DFT results

Cd2S3SeZn2 (No. 156); PET-OMat-S (machine-learned potential); formation energy: -0.68 eV/atom
Hf3S6Se4Zr2 (No. 156); r2SCAN+D3(BJ); formation energy: -1.75 eV/atom
P3Sc4Se (No. 221); BEEF-vdW; formation energy: -1.55 eV/atom
Ga4AlSb4As (Imm2); r2SCAN+SOC; formation energy: -0.26 eV/atom
Sc2AlInO6 (P21/c); r2SCAN meta-GGA; formation energy: -3.13 eV/atom
Cs4S4SeTe (No. 8); SevenNet-l3i5 (machine-learned potential); formation energy: -0.84 eV/atom
HfSTe (No. 186); rVV10; formation energy: -1.21 eV/atom
AsGa2P (No. 11); r2SCAN meta-GGA; formation energy: -0.32 eV/atom
C2TaV2 (No. 15); MACE-MPA-0 (machine-learned potential); formation energy: -0.57 eV/atom
SrNiAu2 (R3m); LAK (remark: doubtful: it includes the strain energy of another functional's geometry); formation energy: -0.33 eV/atom
InTi2Zn (No. 123); HSE06 hybrid DFT; formation energy: -0.19 eV/atom
CaCoH6Li (No. 216); MACE-MPA-0 (machine-learned potential); formation energy: -0.49 eV/atom
Ni5Ta (No. 216); rMS-RPBEl; formation energy: -0.22 eV/atom
Al2SeTe (No. 160); MACE-MPA-0+D3(BJ) (machine-learned potential); formation energy: -0.45 eV/atom
CdCu2GeS3Se (No. 8); r2SCAN+SOC (remark: doubtful: it includes the strain energy of another functional's geometry); formation energy: -0.50 eV/atom
CaRuNiGa2 (I-4m2); r2SCAN meta-GGA; formation energy: -0.43 eV/atom